{"compound": "WGeSi", "space_group": "I4mm", "method": "PBE", "wavenumber of the lowest-lying optical phonon at the Brillouin zone centre (negative if imaginary) [cm⁻¹]": 177.3}
{"compound": "Ge2Si3C5", "space_group": "R3m", "method": "rev-vdW-DF2", "atomic volume [Å³/atom]": 12}
{"compound": "AlY6Li", "space_group": "P-6m2", "method": "PBE", "crystal density [g cm⁻³]": 4.153, "mean distance to the closest neighbouring atom [Å]": 3.326, "a-axis length [Å]": 6.962, "unit-cell edge length c [Å]": 5.405, "mean distance between the aluminum site and the 12 closest atoms [Å]": 3.400}
{"compound": "Ga5AlP6", "space_group": "P3m1", "system": "+6.75% shear strain between [0001] and [1-100]", "method": "GFN1-xTB (tight binding)", "energy relative to the unstrained structure [meV per atom]": 10.18, "σ_shear [GPa]": 2.135}
{"compound": "Fe2SSe", "space_group": "P-6m2", "system": "at 6 GPa", "method": "PBEsol", "atomic volume [Å³/atom]": 12}
{"compound": "YGaAl2N4", "space_group": "C2/m", "system": "+0.5% uniaxial strain along [100]", "method": "r2SCAN", "d_max from Al to its first coordination shell [Å]": 2.238, "average transverse strain [%]": -0.109}
{"compound": "ScIn2GaN4", "space_group": "Cmmm", "system": "-1.2% biaxial strain in the (001) plane", "method": "PBE", "remark": "doubtful", "orientationally averaged effective hole mass (harmonic average) [m0]": 0.531}
{"compound": "InSb3STe2Se3", "space_group": "Cm", "method": "PBE", "remark": "doubtful: the gap is so narrow that the bands may be crossed or inverted", "computed Eg (direct) [eV]": 0.448}